{"formula": "tetragonal barium copper oxide (Ba₂Cu₃O₆)", "sg": "P42₁2, no. 90", "xc": "r²SCAN", "remark": "the magnetic order is undecided", "maximum local magnetic moment [Bohr magnetons]": 0.55, "spontaneous magnetization [T]": 0.07, "energy change from FM to the most stable non-FM ordering [meV per magnetic atom]": 0.0}
{"formula": "tetragonal Bi1 Si1 Zr1", "sg": "P4/nmm, no. 129", "xc": "r²SCAN+rVV10", "E_form [eV per atom]": -0.47}
{"formula": "monoclinic molybdenum cobalt arsenide (Mo₂CoAs₃)", "sg": "P2₁/m, no. 11", "xc": "r²SCAN", "net magnetic moment μ [μB/atom]": 0.00}
{"formula": "orthorhombic intermetallic Nd₂Ni₂Sn", "sg": "Immm, no. 71", "xc": "r²SCAN", "mean atomic volume [Å³ per atom]": 21.4}
{"formula": "monoclinic F7 Ge2 Nb1 O1", "sg": "Pc, no. 7", "xc": "r²SCAN+rVV10", "stabilisation energy of the self-trapped hole relative to the delocalised hole [eV]": 1.35, "hole polaron level depth (ε_pol − E_VBM) [eV]": 3.02}
{"formula": "trigonal ordered Cd₀.₅Zn₀.₅O", "sg": "P3m1, no. 156", "xc": "r²SCAN", "computed Eg [eV]": 0.43}
{"formula": "Cd2BeTe3", "sg": "P21/c", "xc": "HSE", "computed Eg [eV]": 2.32}
{"formula": "Ac4O5S", "sg": "P-3m1", "xc": "DD-RSH-CAM with spin-orbit coupling", "computed Eg [eV]": 5.05}
{"formula": "monoclinic calcium yttrium oxide (Ca₉Y₂O₁₂)", "sg": "C2/m, no. 12", "xc": "r²SCANh", "E_form [eV per atom]": -3.31}
{"formula": "hexagonal ordered Mg₀.₂₅Zn₀.₇₅", "sg": "P6₃/mmc, no. 194", "xc": "r²SCAN", "E_form [eV per atom]": -0.06}
{"formula": "monoclinic potassium terbium bromide (K₃TbBr₆)", "sg": "P2₁/c, no. 14", "xc": "r²SCAN+rVV10", "density ρ [g/cm^3]": 3.62, "decomposition energy ΔEd (compound minus competing phases) [meV atom⁻¹]": 19}
{"formula": "cubic O12 Sb5 Y3", "sg": "I4̄3m, no. 217", "xc": "HSE", "computed Eg (direct) [eV]": 4.31, "computed band gap with SOC [eV]": 4.28, "density ρ [g/cm^3]": 5.66, "decomposition energy ΔEd (compound minus competing phases) [meV atom⁻¹]": -38}
{"formula": "KNaSi4O9", "sg": "R3", "xc": "r²SCAN", "density ρ [g/cm^3]": 2.32, "cohesive energy Ec [eV per atom]": 5.87}
{"formula": "hexagonal Mo1 N5 Si2 Ta1", "sg": "P6̄m2, no. 187", "xc": "r²SCAN", "E_form [eV per atom]": -1.09}
{"formula": "orthorhombic Al4 Br5 P1 S2", "sg": "Cmc2₁, no. 36", "xc": "r²SCAN+rVV10", "net magnetic moment μ [μB/atom]": 0.00}
{"formula": "GdO", "sg": "P63/mmc", "case": "(11-20) surface", "xc": "r²SCAN+rVV10", "surface energy σ [J/m^2]": 1.30}
{"formula": "trigonal Ba10 O26 P6", "sg": "P3̄, no. 147", "xc": "r²SCAN", "density ρ [g/cm^3]": 4.76, "decomposition energy ΔEd (compound minus competing phases) [meV atom⁻¹]": 14, "cohesive energy Ec [eV per atom]": 5.79}
{"formula": "orthorhombic As4 S4 Sc7 Sr1", "sg": "Cmmm, no. 65", "xc": "r²SCAN", "density ρ [g/cm^3]": 4.26, "decomposition energy ΔEd (compound minus competing phases) [meV atom⁻¹]": 36, "cohesive energy Ec [eV per atom]": 5.21, "density of states at the Fermi level [per eV per atom]": 0.32}
{"formula": "monoclinic Al1 Li1 N4 Si2", "sg": "Pc, no. 7", "xc": "r²SCAN", "mean atomic volume [Å³ per atom]": 9.7}
{"formula": "La3YSe6", "sg": "Ia-3", "xc": "r²SCAN", "mean atomic volume [Å³ per atom]": 32.8}
{"formula": "cubic scandium nitride (Sc₈N₇)", "sg": "Fm3̄m, no. 225", "xc": "r²SCAN", "net magnetic moment μ [μB/atom]": 0.00}
{"formula": "LaYSiO4Te", "sg": "Pbcm", "xc": "r²SCAN", "density ρ [g/cm^3]": 5.90, "decomposition energy ΔEd (compound minus competing phases) [meV atom⁻¹]": 22, "cohesive energy Ec [eV per atom]": 6.50}
{"formula": "Tc6C2N", "sg": "P-62m", "xc": "r²SCAN", "mean atomic volume [Å³ per atom]": 11.2}
{"formula": "triclinic iron cobalt nickel antimonide (Fe₂CoNiSb₈)", "sg": "P1̄, no. 2", "xc": "r²SCAN", "E_form [eV per atom]": -0.03}